Computed values

Crystal & Space group & Case & observed & Theory & Remark & Result \\
\hline
BaPbTi$_{2}$O$_{6}$ & Pmm2, no. 25 & - & - & DFT-HSE06 & - & calculated direct band gap 3.421 eV \\
sudovikovite (PtSe$_{2}$) & - & - & density = 9.53 g/cm³, a = 3.724, c = 5.062 Å (trigonal, C6) & rev-vdW-DF2 & - & mass density 9.498 g/cm³; average nearest-neighbor distance ⟨d$_{NN}$⟩ 2.539 angstrom; unit cell dimension a 3.785 angstrom; c 4.976 angstrom; ⟨d$_{NN}$⟩ (Pt site, 6-fold coordination) 2.539 angstrom \\
ordered Ga$_{0.5}$Al$_{0.5}$N & P3m1, no. 156 & +3% axial strain along [0001] at fixed cross-section & - & revPBE+D3(BJ) & - & calculated direct band gap 2.657 eV \\
ordered Hf$_{0.5}$Ti$_{0.5}$O$_{2}$ & Pmn2$_{1}$, no. 31 & at 20 gigapascals & - & SCAN & - & m$_{e}$* 1.37 m_e \\
HfNb3O8 & Pmmm & - & - & DFT-r2SCAN & doubtful: it includes the strain energy of another functional's geometry & E$_{f}$ -2.95 eV atom⁻¹ \\
SnMgO$_{2}$ & P4mm, no. 99 & - & - & PBE+D3(BJ) & - & m$_{e}$* 0.50 m_e \\
Sb$_{2}$SeTe$_{2}$ & R-3m, no. 166 & cell parameters taken from Ga$_{2}$SeTe$_{2}$ & - & DFT (LDA) & doubtful & density of states N(E) averaged over approximately E$_{F}$ ± 0.2 eV 0.051 states/eV per atom \\
CdHgBr$_{2}$I$_{2}$ & P-4m2, no. 115 & - & - & DFT (LDA) & - & calculated energy band gap 1.02 eV \\